1. α-cristobalite SiO2(101) with 4.9 single silanols per nm², band of the rock of CH3 bonded to Si (mixed with the antisymmetric Si-C stretch of CH3 bonded to Si; the 2nd highest in wavenumber of 3 such; 2 modes per cell) at the reacting site before the step O-SiMe3* + SiH(NMe2)3 → O-SiH(NMe2)2* + SiMe3(NMe2) (earlier: SiMe3(NMe2) binds at O-H and loses NMe2 as HNMe2), 1.6 nm² cell: r2SCAN+rVV10 (remark: such values missed their lab check in r2SCAN+rVV10) intensity-weighted band center in the harmonic approximation 762 cm⁻¹, harmonic freq. (deuterated, H → D) 621 cm⁻¹